Simulation summary

Q: What does r²SCAN+rVV10 give for the (010) surface of NbNiSe2 in Pmna (no spin)?
A: The surface energy is 0.21 J/m^2.

Task: estimate the r²SCAN+rVV10 result for Sc5Se2S6 in P4332.
Answer: magnetic moment 0.00 Bohr magnetons per atom

Task: estimate the r2SCAN meta-GGA result for O7 Sc2 Ti2 in C2/m.
Answer: incompressibility 147 GPa

Task: estimate the r²SCAN+rVV10 result for Pr2 S5 Zr1 in Pnma.
Answer: ΔE$_f$ -2.24 eV per atom

Task: estimate the derived from HSE06, and from the study of doping limits (r²SCAN+rVV10, against HSE06's band edges) result for Al2 In4 P8 Si1 Zn1 in P2.
Answer: energy span from the hole-doping limit to the electron-doping limit 0.70 eV

Q: What does r2SCAN meta-GGA give for NiAs-type TiSb?
A: The ΔE$_f$ is -0.57 eV per atom.
Experiment gives it a formation enthalpy of -140.6 kJ/mol (combustion calorimetry).

Task: estimate the r²SCAN+rVV10 result for the Cd1 Ge1 N2(101) surface in I$\bar{4}$2d (remark: may be polar).
Answer: surface energy 2.29 J/m^2

Task: estimate the G0W0@r²SCAN, with the vacuum from r²SCAN result for the (10-10) surface of SbSi3N3 in P63mc.
Answer: quasiparticle ionisation energy (IE) from G_0W_0 6.29 eV and E$_{vac}$ − E$_{CBM}$ (G_0W_0) 3.47 eV

Task: estimate the r2SCAN meta-GGA result for MgHfO3 in R3c.
Answer: shear modulus μ 98 GPa and Young's modulus of elasticity 247 GPa

Task: estimate the a calculation of effective masses (r²SCAN on HSE06's structure, without spin-orbit coupling) result for B4 Cd3 O9 in Cmm2.
Answer: electron DOS mass 0.43 m₀, hole DOS mass 11.86 m₀, ⟨m$_h$*⟩ 5.32 m₀, smallest splitting between the lowest and next conduction bands near the conduction band minimum 1.40 eV, minimum directional electron effective mass 0.37 m₀ and largest principal value of the conduction-band effective mass tensor 0.48 m₀

Task: estimate the r²SCAN, against HSE06's band edges result for interstitial H in CaTa2O6 in Pnma.
Answer: donor level below the CBM 0.66 eV, E$_A$ − E$_V$ 4.46 eV, distance of the deepest charge transition level from the closer band edge 0.66 eV and formation energy of H_i⁺ at the VBM relative to H$_2$ gas -2.82 eV

Q: What does r2SCAN meta-GGA give for Al1 N1 Zr2 in P6$_3$/mmc?
A: The crystallographic density D$_x$ is 5.66 g cm⁻³, the energy above the convex hull of competing phases is 58 meV per atom, the cohesive energy of the solid is 6.14 eV per atom and the total density of states (TDOS) at E$_F$ is 0.37 per eV per atom.